Simulation summary

formula & space group & functional & volume per atom [Å^3/atom] \\
\hline
triclinic TlAgW2O8 & P-1 & DFT-r2SCAN & 13.1 \\
Ac5SbSe4 & P63/mmc & r2SCAN+rVV10 & 32.9 \\